Simulation summary

formula, symmetry, case, functional, result
monoclinic ThP2, #11, temperature: 300, "Boltzmann equation in PET-OMat, on a structure that the potential relaxed and DFT didn't", "mean lattice thermal conductivity κL at 300 K (BTE, machine learning potential) 6.71 W m-1 K-1; lattice thermal conductivity along the most conductive direction at 300 K from the Boltzmann transport equation with a machine-learned potential 7.98 W m-1 K-1; κL along the lowest-κ direction at 300 K (MLIP, BTE) 4.56 W m-1 K-1; ratio of largest to smallest principal lattice thermal conductivity at 300 K from the phonon Boltzmann equation with a machine-learnt potential 1.75; direction-averaged LTC in the isotopically pure limit at 300 K (MLP-based phonon BTE) 6.71 W m-1 K-1; mean frequency-normalised phonon linewidth at 300 K from MLIP-based Boltzmann transport 1.9 %"
trigonal KNa3S4, #164, temperature: 300, Boltzmann equation in PET-MAD (on a structure that the potential relaxed and DFT didn't), "mean lattice thermal conductivity κL at 300 K (BTE, machine learning potential) 1.80 W m-1 K-1; lattice thermal conductivity along the most conductive direction at 300 K from the Boltzmann transport equation with a machine-learned potential 2.10 W m-1 K-1; κL along the lowest-κ direction at 300 K (MLIP, BTE) 1.30 W m-1 K-1; ratio of largest to smallest principal lattice thermal conductivity at 300 K from the phonon Boltzmann equation with a machine-learnt potential 1.63; direction-averaged LTC in the isotopically pure limit at 300 K (MLP-based phonon BTE) 1.80 W m-1 K-1; mean frequency-normalised phonon linewidth at 300 K from MLIP-based Boltzmann transport 4.4 %"
orthorhombic TaOI2, #59, temperature: 300, "Boltzmann equation in PET-OMAD, on a structure that the potential relaxed and DFT didn't", "mean lattice thermal conductivity κL at 300 K (BTE, machine learning potential) 8.07 W m-1 K-1; direction-averaged LTC in the isotopically pure limit at 300 K (MLP-based phonon BTE) 8.08 W m-1 K-1; mean frequency-normalised phonon linewidth at 300 K from MLIP-based Boltzmann transport 1.7 %; off-diagonal share of the lattice thermal conductivity at 300 K in an MLIP-based BTE calculation 0.0 %; fraction of the scattering of heat-carrying phonons arising from four-phonon (4ph) processes at 300 K in a Boltzmann transport calculation with a machine learning interatomic potential (MLIP) 10 %; κ-weighted median phonon MFP (MLIP, BTE, 300 K) 26.9 nm"
rhombohedral Li3WO3N, #160, temperature: 300, "Boltzmann equation in PET-MAD, on a structure that the potential relaxed and DFT didn't", "mean lattice thermal conductivity κL at 300 K (BTE, machine learning potential) 11.79 W m-1 K-1; lattice thermal conductivity along the most conductive direction at 300 K from the Boltzmann transport equation with a machine-learned potential 12.66 W m-1 K-1; κL along the lowest-κ direction at 300 K (MLIP, BTE) 11.35 W m-1 K-1; ratio of largest to smallest principal lattice thermal conductivity at 300 K from the phonon Boltzmann equation with a machine-learnt potential 1.12; direction-averaged LTC in the isotopically pure limit at 300 K (MLP-based phonon BTE) 12.02 W m-1 K-1; mean frequency-normalised phonon linewidth at 300 K from MLIP-based Boltzmann transport 1.5 %"
rhombohedral KTa(BO3)2, #148, temperature: 300, "Boltzmann equation in PET-MAD, on a structure that the potential relaxed and DFT didn't", "mean lattice thermal conductivity κL at 300 K (BTE, machine learning potential) 2.62 W m-1 K-1; lattice thermal conductivity along the most conductive direction at 300 K from the Boltzmann transport equation with a machine-learned potential 3.43 W m-1 K-1; κL along the lowest-κ direction at 300 K (MLIP, BTE) 1.02 W m-1 K-1; ratio of largest to smallest principal lattice thermal conductivity at 300 K from the phonon Boltzmann equation with a machine-learnt potential 3.36; direction-averaged LTC in the isotopically pure limit at 300 K (MLP-based phonon BTE) 2.65 W m-1 K-1; mean frequency-normalised phonon linewidth at 300 K from MLIP-based Boltzmann transport 3.9 %"
tetragonal K2ZnO2, #139, temperature: 300, Boltzmann equation in PET-MAD (on a structure that the potential relaxed and DFT didn't), "mean lattice thermal conductivity κL at 300 K (BTE, machine learning potential) 2.60 W m-1 K-1; lattice thermal conductivity along the most conductive direction at 300 K from the Boltzmann transport equation with a machine-learned potential 3.20 W m-1 K-1; κL along the lowest-κ direction at 300 K (MLIP, BTE) 2.30 W m-1 K-1; ratio of largest to smallest principal lattice thermal conductivity at 300 K from the phonon Boltzmann equation with a machine-learnt potential 1.41; direction-averaged LTC in the isotopically pure limit at 300 K (MLP-based phonon BTE) 2.60 W m-1 K-1; mean frequency-normalised phonon linewidth at 300 K from MLIP-based Boltzmann transport 5.3 %"
Ca2HgO3, R-3m, temperature: 300, Boltzmann equation in PET-MAD (on a structure that the potential relaxed and DFT didn't), "mean lattice thermal conductivity κL at 300 K (BTE, machine learning potential) 9.20 W m-1 K-1; lattice thermal conductivity along the most conductive direction at 300 K from the Boltzmann transport equation with a machine-learned potential 10.90 W m-1 K-1; κL along the lowest-κ direction at 300 K (MLIP, BTE) 8.30 W m-1 K-1; ratio of largest to smallest principal lattice thermal conductivity at 300 K from the phonon Boltzmann equation with a machine-learnt potential 1.31; direction-averaged LTC in the isotopically pure limit at 300 K (MLP-based phonon BTE) 9.30 W m-1 K-1; mean frequency-normalised phonon linewidth at 300 K from MLIP-based Boltzmann transport 2.2 %"
monoclinic ZrTiS4, #10, temperature: 300, "Boltzmann equation in PET-MAD, on a structure that the potential relaxed and DFT didn't", "mean lattice thermal conductivity κL at 300 K (BTE, machine learning potential) 4.16 W m-1 K-1; lattice thermal conductivity along the most conductive direction at 300 K from the Boltzmann transport equation with a machine-learned potential 6.34 W m-1 K-1; κL along the lowest-κ direction at 300 K (MLIP, BTE) 0.67 W m-1 K-1; ratio of largest to smallest principal lattice thermal conductivity at 300 K from the phonon Boltzmann equation with a machine-learnt potential 9.54; direction-averaged LTC in the isotopically pure limit at 300 K (MLP-based phonon BTE) 4.18 W m-1 K-1; mean frequency-normalised phonon linewidth at 300 K from MLIP-based Boltzmann transport 7.0 %"